First-principles data

When a free-standing (100) slab, 2.25 nm thick, of hafnium(III) nitride (space group Fm$\bar{3}$m, cubic) (number of atomic layers: 10, T: 300 K, transport axis: [001]) is calculated with r2SCAN meta-GGA (remark: not checked against measurements), the Sharvin conductance per unit width with E$_{F}$ shifted by -0.2 eV is 26.7 G₀/nm, the Sharvin conductance per unit width with E$_{F}$ shifted by -0.1 eV is 26.5 G₀/nm, the Sharvin conductance per unit width with E$_{F}$ shifted by +0.1 eV is 28.1 G₀/nm and the Sharvin conductance per unit width with E$_{F}$ shifted by +0.2 eV is 27.8 G₀/nm.
We ran r2SCAN meta-GGA on a free-standing 1.84 nm thick (10-10) film of Cu2Al3 (space group P-3m1) (16 atomic layers, both faces Al-terminated, 300 K, current along [1-210]) (remark: not checked against measurements) and found that its ballistic electrical conductance per unit transverse length is 14.4 G₀/nm, its G$_{ballistic}$/A is 0.605 ×10¹⁵ S/m², its bulk-normalized ballistic conductance per area is 1.11 and its electrical conductivity normalized to the bulk value for the same constant relaxation time is 0.827.
When a free-standing 1.03 nm thick (100) film of OsSi (space group Pm-3m) (7 atomic layers, both faces Si-terminated, 300 K, current along [010]) is calculated with r2SCAN meta-GGA (remark: not checked against measurements; magnetic here, unlike the bulk, perhaps spuriously; functionals differ widely on its moments), the Sharvin conductance per unit width with E$_{F}$ shifted by -0.2 eV is 8.22 G₀/nm, the Sharvin conductance per unit width with E$_{F}$ shifted by -0.1 eV is 7.88 G₀/nm, the Sharvin conductance per unit width with E$_{F}$ shifted by +0.1 eV is 8.30 G₀/nm and the Sharvin conductance per unit width with E$_{F}$ shifted by +0.2 eV is 8.54 G₀/nm.
When a free-standing (0001) slab, 0.65 nm thick, of osmium (space group P6$_{3}$/mmc, hexagonal) (3-atomic-layer slab, ordered F adsorption on the top side at a coverage of 7.7 × 10¹⁴ atoms/cm², conduction along [11$\bar{2}$0] at 300 K) is calculated with r2SCAN meta-GGA (remark: not checked against measurements), the Sharvin conductance per unit width with E$_{F}$ shifted by -0.2 eV is 8.29 G₀/nm, the Sharvin conductance per unit width with E$_{F}$ shifted by -0.1 eV is 8.03 G₀/nm, the Sharvin conductance per unit width with E$_{F}$ shifted by +0.1 eV is 9.02 G₀/nm and the Sharvin conductance per unit width with E$_{F}$ shifted by +0.2 eV is 9.31 G₀/nm.
When a free-standing (10$\bar{1}$0) slab, 0.76 nm thick, of titanium (space group P6$_{3}$/mmc, hexagonal) (thickness 6 atomic layers, two Ti-terminated surfaces, each cut 0.85 Å above the underlying layer, T = 300 K, I ∥ [1$\bar{2}$10]) is calculated with RPBE on rescaled r2SCAN geometries (remark: not checked against measurements; a lower magnetic state may have been missed; the relaxation wasn't fully converged; functionals differ widely on its moments), the Sharvin conductance per unit width with E$_{F}$ shifted by -0.2 eV is 7.64 G₀/nm, the Sharvin conductance per unit width with E$_{F}$ shifted by -0.1 eV is 8.46 G₀/nm, the Sharvin conductance per unit width with E$_{F}$ shifted by +0.1 eV is 8.88 G₀/nm and the Sharvin conductance per unit width with E$_{F}$ shifted by +0.2 eV is 9.34 G₀/nm.
We ran PBEsol + non-self-consistent spin-orbit coupling on rescaled r2SCAN geometries on a free-standing 1.06 nm thick (110) film of OsAl (space group Pm-3m) (5 atomic layers, 300 K, current along [1-10]) (remark: not checked against measurements) and found that its Sharvin conductance per unit width with E$_{F}$ shifted by -0.2 eV is 10.8 G₀/nm, its Sharvin conductance per unit width with E$_{F}$ shifted by -0.1 eV is 11.3 G₀/nm, its Sharvin conductance per unit width with E$_{F}$ shifted by +0.1 eV is 10.5 G₀/nm and its Sharvin conductance per unit width with E$_{F}$ shifted by +0.2 eV is 9.96 G₀/nm.
We ran PBEsol + non-self-consistent spin-orbit coupling on rescaled r2SCAN geometries on a free-standing 2.23 nm thick (0001) film of Re (space group P63/mmc) (10 atomic layers, 300 K, current along [11-20]) (remark: not checked against measurements) and found that its Sharvin conductance per unit width with E$_{F}$ shifted by -0.2 eV is 33.9 G₀/nm, its Sharvin conductance per unit width with E$_{F}$ shifted by -0.1 eV is 32.2 G₀/nm, its Sharvin conductance per unit width with E$_{F}$ shifted by +0.1 eV is 26.4 G₀/nm and its Sharvin conductance per unit width with E$_{F}$ shifted by +0.2 eV is 25.5 G₀/nm.
We ran RPBE on rescaled r2SCAN geometries on a free-standing (110) slab, 0.62 nm thick, of cobalt monosilicide (space group P2$_{1}$3, cubic) (12 atomic planes, Si termination top and bottom (cut 0.58 Å above the next Co/Si plane), top face with an ordered H layer of 3.7 nm⁻², 300 K, I ∥ [1$\bar{1}$0]) (remark: not checked against measurements; functionals differ widely on its moments) and found that its ballistic electrical conductance per unit transverse length is 2.00 G₀/nm, its G$_{ballistic}$/A is 0.246 ×10¹⁵ S/m², its bulk-normalized ballistic conductance per area is 3.26, its electrical conductivity normalized to the bulk value for the same constant relaxation time is 3.56, its relative contribution of the majority spin channel to the total ballistic conductance is 77 % and its ballistic conductance relative to the clean film along the same crystal direction is 0.722.